First-principles data

crystal; space group; system; functional; result
vanadium disilicide; P6_222; S_i, energetically preferred site, S with 4 Si and 4 V neighbors; DFT-r2SCAN; "lowest of the three local vibrational mode energies of S (host atoms fixed) 40 meV; S LVM energy (middle of 3 modes, fixed host) 41 meV; highest S vibrational frequency ħω in the rigid-lattice approximation 47 meV"
dititanium nitride; P4_2/mnm; migration of the S interstitial, kick-out ground state S_N, highest-energy saddle point along [001], nearest neighbours of S: 8 Ti, 4 N; DFT-r2SCAN; "lower S vibrational frequency ħω normal to the jump path in a rigid host lattice 58 meV; higher S vibrational frequency ħω normal to the jump path in a rigid host lattice 58 meV"
dimolybdenum carbide; Pbcn; S_i, most stable site, S replaces C and kicks it off its lattice site, S bonded to 6 Mo, displaced C off-lattice; DFT-r2SCAN; "lowest of the three local vibrational mode energies of S (host atoms fixed) 41 meV; S LVM energy (middle of 3 modes, fixed host) 50 meV; highest S vibrational frequency ħω in the rigid-lattice approximation 55 meV"